{"compound": "Ba₄GaIr₂O₁₀", "space_group": "Cmc2₁, orthorhombic", "method": "DFT-r2SCAN", "hole effective mass along a [m_0]": 1.9, "c-axis hole effective mass [m_0]": 5.5, "hole eff. mass (b direction) [m_0]": 5.9}
{"compound": "Ca₂ZrPt₄Ge₃", "space_group": "P-4m2, tetragonal", "method": "DFT-r2SCAN", "real dielectric function ε1(633 nm)": 4.1, "ε2 at 633 nm": 16}
{"compound": "KCaBiF6", "space_group": "P-6", "method": "DFT-r2SCAN", "E_above_hull [meV per atom]": 17, "cohesive energy Ec [eV atom⁻¹]": 4.43, "calculated density [g/cm³]": 5.38, "energy of formation including the spin-orbit interaction [eV atom⁻¹]": -3.192}
{"compound": "C₁₂H₂₀N₂NiO₁₂", "space_group": "P-1, triclinic", "method": "r2SCAN+U+rVV10", "net magnetization [μB/atom]": 0.04}
{"compound": "Li₂PtF₆", "space_group": "P4₂/mnm, tetragonal", "method": "DFT-r2SCAN", "Pt 5d electron count per atom (filled states)": 7.4, "platinum 5d band centre (filled states only, valence band top at zero) [eV]": -3.12, "F 2p electron count per atom (filled states)": 5.6, "fluorine 2p band centre (filled states only, valence band top at zero) [eV]": -3.45}
{"compound": "Rb2K2PuO6", "space_group": "C2/m", "method": "r2SCAN shifted to the HSE06 gap", "real part of the refractive index at 589 nm with the electric field 17° off the a axis": 1.87, "refractive index n for 589 nm light polarised at 39° to the c axis": 1.88, "refractive index along the b axis at 589 nm": 1.91}
{"compound": "ordered Hf₀.₅Zr₁.₅Ag", "space_group": "P4mm, tetragonal", "method": "DFT-r2SCAN", "unscreened intraband plasma energy [eV]": 3.56, "first (lowest) plasmon energy [eV]": 13.22, "absorptance averaged over the solar spectrum in the opaque limit [%]": 42, "T_vis of a 10 nm film [%]": 19, "bandwidth of hyperbolic dispersion [eV]": 0.00, "⟨ε2^inter⟩ (800–2500 nm)": 34}
{"compound": "Rb₄KCu₃F₁₂", "space_group": "I4/mmm, tetragonal", "method": "DFT-r2SCAN", "effective hole mass parallel to the ab plane [m_0]": 0.96, "c-axis hole effective mass [m_0]": 3.0}
{"compound": "Cs2Se2O5", "space_group": "Cm", "method": "r2SCAN + SOC", "r²SCAN bandgap including SOC [eV]": 3.94}
{"compound": "SrLaPtAu", "space_group": "Amm2", "method": "DFT-r2SCAN", "Im ε_inter at ħω = 0.5 eV": 47, "Im ε_inter at ħω = 0.75 eV": 31, "Im ε_inter at ħω = 1 eV": 24, "Im ε_inter at ħω = 1.25 eV": 16, "Im ε_inter at ħω = 1.5 eV": 11, "Im ε_inter at ħω = 2 eV": 7.2}
{"compound": "Ba₃CrN₄", "space_group": "Pbca, orthorhombic", "method": "DFT-HSE06", "theoretical direct gap Eg^dir [eV]": 2.30, "bandgap calculated with spin–orbit coupling (SOC) [eV]": 2.29}
{"compound": "Ti3CoC", "space_group": "Cmcm", "method": "DFT-r2SCAN", "Fermi-level DOS projected onto Ti 3d orbitals (per eV per Ti atom)": 0.72, "Fermi-level DOS projected onto Co 3d orbitals (per eV per Co atom)": 0.43, "Fermi-level DOS projected onto C 2p orbitals (per eV per C atom)": 0.092}
{"compound": "Pd₁₂Cu₆Sb", "space_group": "R-3, rhombohedral", "method": "DFT-r2SCAN", "E_f [eV atom⁻¹]": -0.15}
{"compound": "ScTi₄S₈", "space_group": "R-3m, rhombohedral", "method": "DFT-r2SCAN", "R(450 nm) [%]": 20, "R(550 nm) [%]": 42, "R(633 nm) [%]": 40, "R(650 nm) [%]": 39}
{"compound": "Fe₂(OH)₃Cl", "space_group": "P2₁/c, monoclinic", "method": "r2SCAN+U", "net magnetization [μB/atom]": 0.00}
{"compound": "4H-BaRuO₃", "space_group": "P6₃/mmc, hexagonal", "method": "DFT-r2SCAN", "Ba 5p electron count per atom (filled states)": 5.9, "occupied Ba 5p band centre relative to EF [eV]": -12.45, "Ru 4d electron count per atom (filled states)": 5.9, "occupied Ru 4d band centre relative to EF [eV]": -4.06, "O 2p electron count per atom (filled states)": 4.9, "occupied O 2p band centre relative to EF [eV]": -4.29}
{"compound": "C₁₀H₈ClMnN₃O₂", "space_group": "P-1, triclinic", "method": "r2SCAN+rVV10 shifted to the HSE06 gap", "refractive index for 589 nm light polarised at an angle of 41° to the b-axis": 1.57, "refractive index n for 589 nm light polarised at 33° to the c axis": 1.81, "real part of the refractive index at 589 nm with the electric field 48° off the a axis": 1.96}
{"compound": "YMnGe", "space_group": "P4/nmm, tetragonal", "method": "DFT-r2SCAN", "Im ε_inter at ħω = 3 eV": 12, "Im ε_inter at ħω = 5 eV": 9.4}
{"compound": "Fr₂(OH)Br", "space_group": "P2₁/m, monoclinic", "method": "DFT-HSE06", "theoretical Eg [eV]": 4.34}
{"compound": "YRuZn₂", "space_group": "P2₁/m, monoclinic", "method": "DFT-r2SCAN", "product of resistivity and electron mean free path along the least favourable axis [×10⁻¹⁶ Ω m²]": 31.1}
{"compound": "NaSi₃BO₈", "space_group": "P-1, triclinic", "method": "DFT-r2SCAN", "elastic constant C45 [GPa]": 0.0, "elastic constant C46 [GPa]": 7.7, "elastic constant C56 [GPa]": -4.1}
{"compound": "Hf₅VFe₄", "space_group": "P4/mmm, tetragonal", "method": "DFT-r2SCAN", "E_f [eV atom⁻¹]": -0.11}
{"compound": "Y₄BSeS₂", "space_group": "I-4m2, tetragonal", "method": "DFT-r2SCAN", "occupied S 3p band centre relative to EF [eV]": -4.93}
{"compound": "K2CaZr3O8", "space_group": "R3m", "method": "DFT-HSE06", "theoretical direct gap Eg^dir [eV]": 5.88, "bandgap calculated with spin–orbit coupling (SOC) [eV]": 5.79}